Simulation summary

We ran HSE on a complex of a Te vacancy and a Ga atom occupying a Cd lattice site in zincblende CdTe and found that its pairing energy for p-type limit, E_F = E_v (positive means attraction) is -0.84 eV, its pairing energy for E_F = E_v + E_g/2 (positive means attraction) is -0.23 eV, its pairing energy for n-type limit, E_F = E_c (positive means attraction) is 0.72 eV and its pairing energy for neutral defects (positive means attraction) is 0.52 eV.